r²SCAN+rVV10 gives Pt2AuIn3Sn3 (space group P3m1) a redness a* less yellowness b* of 5.0.
HSE06 gives CuCd3AlTe5 (space group P1) a calculated band gap of 1.7 eV.
r²SCAN+rVV10 predicts that NaPrSnSe3 (space group C2) (remark: 4f moments left out) has a net moment of 0.0 μB per atom.
r²SCAN+rVV10 predicts that AcSbTe (space group P4/nmm) has a density of 7.81 g/cm³, an energy above competing phases of 13 meV/atom, a cohesive energy of 4.53 eV/atom and a states at Fermi level of 0.18 per eV per atom.
r2SCAN predicts that the (100) surface plane of PaC (space group Fm-3m) has a work function of 2.0 eV.
r²SCAN+rVV10 predicts that Rb7Th2PSe10 (space group Cm) has a shear modulus of 8 GPa and a Young's modulus of 22 GPa.
r2SCAN gives the (20-23) surface plane of Ca3Mg6SnGeSi3 (space group P6_3) (remark: may be polar) a surface energy of 0.9 J/m².
HSE06 gives GaN5 (space group Cm) a calculated band gap of 4.6 eV.
Boltzmann equation in the hybrid HSE06 predicts that ZnAl3ZrN5 (space group R3m) (temperature: 300) has a mean lattice thermal conductivity in HSE06 at 300 K of 28.8 W/(m K), a lattice thermal conductivity in its worst direction at 300 K by the Boltzmann equation in HSE06 of 10.06 W/(m K), a ratio of the best direction's lattice thermal conductivity to the worst's at 300 K by the Boltzmann equation in HSE06 of 3.79, a mean width of the phonons, as a share of their frequency, at 300 K by the Boltzmann equation in HSE06 of 1.14 % and a share of the lattice thermal conductivity that is tunnelling between modes at 300 K by the Boltzmann equation in HSE06 of 0.73 %.
r2SCAN predicts that the (131) surface plane of Sc6AsSe5 (space group C2/m) has a work function of 3.1 eV.
r²SCAN+rVV10 gives the (001) surface plane of Ba2HfTe4 (space group Pbam) a surface energy of 0.4 J/m².
r2SCAN gives the (010) surface of PbZnO2 (space group Pbca) a surface energy of 0.4 J/m².
r2SCAN predicts that the (110) surface plane of Pd4H3 (space group Cmmm) has a surface energy of 0.7 J/m².
HSE06 predicts that Ag3PbGe2Si2P6 (space group Fmm2) has a calculated least direct gap of 0.98 eV.
Meep, on r²SCAN gives MoReSi2 (space group P2_1) a contrast of the mask's dense lines of 97.8 % and a mask's difference in best focus between two pitches of 6.3 nm.
r²SCAN+rVV10 gives Sr3P2 (space group I-42d) a bulk modulus of 38 GPa.
r²SCAN0 gives CsAlO2 (space group I4/mmm) a net moment of 0.0 μB per atom.
r2SCAN gives AgCuZn2Au2Si2Te8 (space group P-4) (temperature: 300) a mean lattice thermal conductivity with one isotope of each element at 300 K by the Boltzmann equation in r2SCAN of 0.59 W/(m K), a share of the heat-carrying phonons' scattering that is by four-phonon collisions at 300 K by the Boltzmann equation in r2SCAN of 22.8 % and a free path beyond which half of the heat is carried at 300 K by the Boltzmann equation in r2SCAN of 30.1 nm.
r2SCAN gives YSc4N4 (space group I4/m) (spin-orbit: if heavy) a resistivity at 300 K of a square wire 8 nm wide in r2SCAN, with any correction for spin-orbit coupling of 49.1 μΩ cm.
r²SCAN+rVV10 predicts that the (0001) surface of AgScP2S6 (space group P-31c) has a surface energy of 0.1 J/m².
r2SCAN gives Li2NiSi (space group F-43m) a volume of 11 Å³ per atom.
AMSET without the carriers' screening of phonons (r²SCAN's bands fitted to HSE06's, with spin-orbit coupling) predicts that Sc3Au3Sb4 (space group I-43d) (temperature: 300, bands: hse06, carriers: holes, doping: 19) has a mobility of holes at 300 K by AMSET of 45 cm²/(V s), a mobility of holes at 300 K by AMSET along the second-best axis of 45 cm²/(V s), a share of polar phonons in the pure crystal's scattering of holes at 300 K of 76 %, a rate at which polar phonons scatter holes in the pure crystal at 300 K of 23.6 per ps, a mobility with 10¹⁹ holes per cm³ at 300 K by AMSET of 38 cm²/(V s) and a conductivity with 10¹⁹ holes per cm³ at 300 K by AMSET of 60 S/cm.
r2SCAN predicts that the (213) surface plane of Zr6ON2 (space group Pnnm) has a work function of 3.1 eV.
r²SCAN with the gap of HSE06, with independent particles gives Li5Ag2CuMg4Ge4Te16 (space group P2) a film's extinction coefficient k at 248 nm of 1.55 and a film's refractive index n at 248 nm of 2.82.
a model fitted to full electron-phonon transport (PBEsol, on bands fitted to HSE06's) gives ordered Cd0.5Zn0.5Se0.5S0.5 (space group R3m) a best power factor with electrons, as a mean over directions, by a model fitted to full matrix elements of 4.7 μW/(cm K²).
r2SCAN gives Pd12O6BrCl11 (space group C2) a bulk modulus of 55 GPa.
revTPSS predicts that Au3Be4 (space group R-3) has a density of 12.30 g/cm³ and a states at Fermi level of 0.22 per eV per atom.
r2SCAN predicts that ordered Sn0.25Ge0.25Si0.5 (space group Pna2_1) has a bulk modulus of 74 GPa.
r²SCAN+rVV10 gives Sn5Te7 (space group C2/m) a net moment of 0.0 μB per atom.
r2SCAN gives FeCo3Ga4 (space group P4/mmm) a net moment of 0.0 μB per atom.
Meep, on r²SCAN gives MnCo (space group Pm-3m) a wire-grid extinction ratio at 193 nm of 10.5 dB and a wire-grid transmittance at 193 nm of 27 %.
r2SCAN predicts that hexagonal perovskite Ba5Ta4O15 has a bulk modulus of 127 GPa.